Simulation summary

clean C54 TiSi2(001) versus amorphous SiO2 with 4.1 OH groups per nm², initial uptake of HfCl4 after the inhibitor ethanol (100 Pa; a full layer wherever it stays), precursor pressure of 10 Pa; transition-state theory on r2SCAN+rVV10 (no better than guessing on published processes) (remark: this method missed its lab check on sticking probabilities; first steps on ideal surfaces, not a film's selectivity; one patch of a glass that a learned potential made; the limits are for a further step that takes 1 s or no time; the slab has a lower form; this approach missed its lab check on selectivity; uptake on TiSi2(001) is rough); lower limit of log10 of the uptake rate on TiSi2(001) over that on SiO2 (150 °C): -18.8; lower limit of log10 of the uptake rate on TiSi2(001) over that on SiO2 (250 °C): -18.6; lower limit of log10 of the uptake rate on TiSi2(001) over that on SiO2 (350 °C): -18.4; upper limit of log10 of the uptake rate on TiSi2(001) over that on SiO2 (150 °C): -8.0; upper limit of log10 of the uptake rate on TiSi2(001) over that on SiO2 (250 °C): -7.3; upper limit of log10 of the uptake rate on TiSi2(001) over that on SiO2 (350 °C): -6.8